Calculated properties

According to HLE16, oxygen on the fluorine site (site 2 of 6) in a sheet of ZnBi₂F₁₂ (8.33% O) has a net spin moment of the cell of 1 μB and a largest spin moment on one atom of 0.963 μB.
At the r2SCAN meta-GGA level, the (100) surface of CdZn4S5 (Imm2) (7.7 Å film) shows an electron affinity of 3.58 eV.
According to SevenNet-l3i5 (machine-learned potential), the (112̄0) surface plane of Y₃PS₂ (No. 164) (3.9 Å film) has a surface energy of 1.10 J/m2.
At the DFT (PBEsol) level, the (101̄0) surface plane of iron diboride (FeB₂) (No. 194) (7.2 Å film) shows a surface energy of 2.67 J/m2.
According to HSE06 hybrid DFT, indium on the iron site in cubic strontium ferrate(IV) (1 in 7) has a density of states within about 0.4 eV of the Fermi level of 0.070 states/eV per atom, a spin polarisation near the Fermi level of 72.98 %, a net spin moment of the cell of 23 μB and a largest spin moment on one atom of 3.407 μB.
According to MVS, the (101) surface plane of TiBi₂ (No. 140) (11.2 Å film) has a work function of 4.05 eV.
According to r2SCAN meta-GGA, Pd₆NiCu (No. 12) has a lattice constant a of 8.616 Å, a lattice constant b of 3.843 Å and a lattice constant c of 7.594 Å.
At the vdW-DF-cx level, Mn2Ga2Si (P-3m1) shows a density of states within about 0.2 eV of the Fermi level of 0.632 states/eV per atom, a spin polarisation near the Fermi level of 20.74 % and a largest spin moment on one atom of 2.007 μB.
At the r²SCAN+D4 level, Tl₃AlGa₂Se₄Te₂ (No. 8) (remark: doubtful: it includes the strain energy of another functional's geometry) shows a formation energy of -0.40 eV/atom.
At the r2SCAN meta-GGA level, the (101̄0) surface plane of Hf₂NiAsP (No. 194) (13.0 Å film) shows a work function of 3.88 eV.
At the r2SCAN meta-GGA level, Ag substituting for Mg in KMgTlSiTe4 (I222) (1 in 4) shows a lattice constant a of 7.133 Å, a lattice constant b of 8.469 Å, a lattice constant c of 8.644 Å, a mean distance from the doped site to its 4 nearest neighbours of 2.826 Å and a change in volume per atom of -0.251 %.
According to GW (G₀W₀@HSE06), chalcopyrite copper aluminum selenide has a calculated band gap of 2.41 eV. When it is measured, the band gap is 2.6 eV.
At the MS-PBEl level, Hf₂Ni₂Au (No. 127) shows a density of states within about 0.2 eV of the Fermi level of 0.505 states/eV per atom.
According to r²SCAN+rVV10, NiPtS₂ (No. 98) (remark: doubtful: it includes the strain energy of another functional's geometry) has a formation energy of -0.52 eV/atom.
According to DFT (PBEsol), a neutral titanium interstitial in ordered Sc₇Hf₀.₅Ti₀.₅ (No. 38) (32-atom cell) has a density of states within about 0.4 eV of the Fermi level of 1.457 states/eV per atom.
At the DD-r²SCANH level, BiGaO₃ (No. 54) shows a calculated widest gap near the Fermi level of 3.828 eV and a calculated gap between filled and empty levels of 3.828 eV.
At the r2SCAN meta-GGA level, zinc on the copper site in TiIr₂Cu (No. 123) (1 in 8) shows a density of states within about 0.4 eV of the Fermi level of 0.673 states/eV per atom.
According to HSE06 hybrid DFT, the (010) surface of Na2CrF4 (P21/c) (9.4 Å film) has a surface energy of 0.37 J/m2.
According to r2SCAN meta-GGA, Mn₂Ga₂AlIn (No. 38) (remark: doubtful) has a volume of 17.7 Å³/atom.
At the MS-B86bl level, iron on the aluminum site (next to 4 P) in In₃Al₂NP₄ (No. 8) (1 in 6) (remark: doubtful: the moment doesn't fit the electron count, so bands are partly filled on this k-mesh) shows a net spin moment of the cell of 4.876 μB and a largest spin moment on one atom of 3.536 μB.
At the DFT (PBEsol) level, the (100) surface plane of Sc₂Cu₂Zn (No. 127) (10.5 Å film) shows a work function of 3.27 eV.
At the vdW-DF2 level, lead on the aluminum site in Ti₅NbAl₂C₄ (No. 164) (25% Pb) shows a density of states within about 0.4 eV of the Fermi level of 0.392 states/eV per atom.
According to BLYP, Fe₅Co₄Ni (No. 83) (remark: doubtful: it includes the strain energy of another functional's geometry) has a formation energy of 0.00 eV/atom.
According to r2SCAN meta-GGA, the (001) surface plane of Hf₆Fe₅Ni (No. 71) (13.2 Å film) has a surface energy of 2.46 J/m2.
According to AM05, a neutral boron-on-phosphorus antisite in LaCo₂BP (No. 107) (25-atom cell, from the pure elements) (remark: doubtful: it includes the strain energy of another functional's geometry) has a formation energy of 1.81 eV.
According to vdW-DF-cx, Hf₂Ti₂Mn₃Ir (No. 47) (remark: doubtful: it includes the strain energy of another functional's geometry) has an energy of mixing from Hf4Mn3Ir and Ti4Mn3Ir in the Pmmm structure of 42.02 meV/atom.
At the DD-r²SCANH level, Nb2FeNiSn2 (I-42d) shows a calculated band gap of 0.67 eV.
According to r2SCAN meta-GGA, Hf₄Ti₄NiPd₃ (No. 6) has a formation energy of -0.39 eV/atom.
According to DFT (PBEsol), tin on the sulfur site (site 2 of 3) in wurtz-stannite Cu₂CdSiS₄ (1 in 16) (remark: doubtful) has a calculated widest gap near the Fermi level of 0.201 eV. Measurements on undoped Cu2CdSiS4 (orthorhombic, Pmn21) find a band gap of 2.45 eV.
According to HSE06 hybrid DFT, Ge substituting for Mo (site 1 of 2) in MoN (P63/mmc) (1 in 16) has a density of states within about 0.4 eV of the Fermi level of 0.319 states/eV per atom.
At the AM05 level, the (101̄0) surface plane of HfRuGa (No. 189) (6.1 Å film) shows a density of states within about 0.2 eV of the Fermi level of 1.027 states/eV per atom.
At the DFT (PBEsol) level, the neutral platinum vacancy (next to 3 Mo and 9 Pt) in MoPt₅ (No. 189) (36-atom cell) shows a density of states within about 0.4 eV of the Fermi level of 1.014 states/eV per atom.